Calculated properties

Formula & System & Theory & Remark & Result \\
\hline
bare W(110) & tetrakis(tert-butoxo)hafnium adsorbed on a full inhibitor layer of trimethoxy(propyl)silane (bound by Si(nPr)(OMe)3 → SiC5H13O2* + CH2O* + ½ H2; 2.0 per nm²), 1.48 nm² cell, gas at 10 Pa & transition-state theory on optB88-vdW//r²SCAN+rVV10 & not checked against measurements; with estimated vibrations & log10 of the equilibrium fractional coverage by the intact molecule, ignoring reactions (250 °C) -4.3 \\
a-Si$_{3}$N$_{4}$ slab terminated by NH$_{2}$ (4.3 nm⁻²) and NH (4.3 nm⁻²) & bis(ethylbenzene)molybdenum adsorbed, 1.16 nm² periodic slab, gas held at 10 Pa & transition-state theory on optB88-vdW//r²SCAN+rVV10 & not checked against measurements; a structure isn't fully relaxed; crowded by its periodic images; one patch of a glass that a learned potential made; the slab has a lower form & log10 of the equilibrium fractional coverage by the intact molecule, ignoring reactions (250 °C) -3.0 \\
methylated amorphous SiO$_{2}$ with 2.8 Si-CH$_{3}$/nm² and 1.4 OH/nm² (model of SiOCH) & bis(cyclopentadienyl)dihydridomolybdenum adsorbed, 1.45 nm² periodic slab, gas held at 10 Pa & transition-state theory on ωB97M-V//r²SCAN+rVV10 & not checked against measurements; one patch of a glass that a learned potential made; the slab may have a lower form & log10 of the equilibrium fractional coverage by the intact molecule, ignoring reactions (250 °C) -5.0 \\
a-Al$_{2}$O$_{3}$ slab with 7.2 surface OH per nm² & trimethylaluminium adsorbed on a full inhibitor layer of bis(dimethylamino)dimethylsilane (bound by SiMe2(NMe2)2 + H* → SiC4H12N* + C2H7N; 1.8 per nm²), 1.11 nm² periodic slab, gas held at 10 Pa & transition-state theory on r²SCAN+rVV10 & not checked against measurements; one patch of a glass that a learned potential made; the slab has a lower form; with estimated vibrations & log10 of the equilibrium fractional coverage by the intact molecule, ignoring reactions (250 °C) -0.1 \\
bare Mo(110) slab & dicarbonyl(methylcyclopentadienyl)(nitrosyl)molybdenum adsorbed on a full inhibitor layer of (dimethylamino)trimethylsilane (bound by SiMe3(NMe2) → SiC5H14N* + ½ H2; 2.0 per nm²), less one molecule per cell,, 1.54 nm² periodic slab, gas held at 10 Pa & transition-state theory on r²SCAN+rVV10 & not checked against measurements; the adsorbed molecule has taken so much charge that it has all but reacted; with estimated vibrations & log10 of the equilibrium fractional coverage by the intact molecule, ignoring reactions (250 °C) 0.0 \\
bare Ru(0001) slab & diethyl sulfide adsorbed, 1.01 nm² periodic slab, gas held at 10 Pa & transition-state theory on optB88-vdW//r²SCAN+rVV10 & not checked against measurements & log10 of the equilibrium fractional coverage by the intact molecule, ignoring reactions (250 °C) 0.0 \\
TiN(111) capped by 1 ML O in the next-layer N positions, with one in three O bearing H & butylphosphonic acid adsorbed, 0.93 nm² periodic slab, gas held at 10 Pa & transition-state theory on rev-vdW-DF2//r²SCAN+rVV10 & not checked against measurements & log10 of the equilibrium fractional coverage by the intact molecule, ignoring reactions (250 °C) -1.1 \\
bare Pt(111) slab & dimethylbis(methylcyclopentadienyl)hafnium adsorbed, 1.07 nm² periodic slab, gas held at 10 Pa & transition-state theory on rev-vdW-DF2//r²SCAN+rVV10 & this method missed its lab check on desorption; a lower, reacted state exists; its electronic state is in doubt & log10 of the equilibrium fractional coverage by the intact molecule, ignoring reactions (250 °C) -0.2 \\
bare Cu(111) slab & HfCl4 adsorbed on a full inhibitor layer of benzotriazole (bound by benzotriazole → C6H4N3* + ½ H2; 4.7 per nm²), less one molecule per cell,, 1.48 nm² periodic slab, gas held at 10 Pa & transition-state theory on optB88-vdW//r²SCAN+rVV10 & not checked against measurements; the inhibitors move aside, over an unknown barrier; with estimated vibrations & log10 of the equilibrium fractional coverage by the intact molecule, ignoring reactions (250 °C) -0.7 \\
a-Ta$_{2}$O$_{5}$ slab with 4.7 surface OH per nm² & MoO2Cl2 adsorbed on a full inhibitor layer of acetic acid (bound by AcOH + OH* → C2H3O2* + H2O; 3.9 per nm²), 1.27 nm² periodic slab, gas held at 10 Pa & transition-state theory on r²SCAN+rVV10 & not checked against measurements; one patch of a glass that a learned potential made; the slab has a lower form; with estimated vibrations & log10 of the equilibrium fractional coverage by the intact molecule, ignoring reactions (400 °C) -4.6 \\
a-HfO$_{2}$ slab with 6.7 surface OH per nm² & tetrakis(tert-butoxo)hafnium adsorbed on a full inhibitor layer of butylphosphonic acid (bound by BuPO3H2 + OH* → PC4H10O3* + H2O; 3.3 per nm²), less one molecule per cell,, 1.19 nm² periodic slab, gas held at 10 Pa & transition-state theory on HSE06-D3(BJ)//r²SCAN+rVV10 & not checked against measurements; crowded by its periodic images; one patch of a glass that a learned potential made; with estimated vibrations & log10 of the equilibrium fractional coverage by the intact molecule, ignoring reactions (250 °C) -5.2 \\